hydroxylated monoclinic HfO2(001), with 7.6 bridging OH per nm², reaction O-H* + O-SiH3* → (O)2SiH2* + H2 (later ligand exchange; following O-H* + SiH3(NiPr2) → O-SiH3* + HNiPr2; the grafted Si is bonded to one O of the surface), 1.06 nm² cell by HSE06-D3(BJ)//r²SCAN+rVV10 (remark: may be largely strain) -> theoretical energy gap of the reacted thin slab including surface states once any gaseous product has left 5.55 eV, vacuum-referenced highest occupied level of the reacted slab once any volatile product has desorbed -7.47 eV, energy of the slab's lowest unoccupied state relative to the vacuum level after reaction and removal of any gas-phase product -1.92 eV
stepped Ir(211) with one top-plane Ir atom replaced by Sc by rev-vdW-DF2 (remark: run without spin, though it may be magnetic) -> height of the scandium atom over the uppermost atoms of the pristine surface 0.27 Å, off-centre displacement of the scandium atom 0.33 Å, Sc–Ir nearest-neighbour distance 2.72 Å, Sc Bader charge 1.49 e, largest shift in a host atom's position 0.09 Å